formula	case	method	remark	total in-plane IR intensity per cell (both components added) [km/mol]
amorphous SiO2 with 4.1 OH per nm²	band of the O-H stretch of hydrogen-bonded OH bonded to Si (the lower in wavenumber of 2 such; one mode per cell) at the reacting site after the step O-H* + O-Hf(OH)3* → (O)2Hf(OH)2* + H2O (earlier: HfCl4 binds at O-H and loses Cl as HCl, then H2O replaces the grafted group's Cl with OH, releasing HCl (three times)), 1.5 nm² cell	DFT (PBEsol)	not checked against measurements; one small patch, and a learned potential made the glass; the product may have lower forms; rough, from few k-points	1900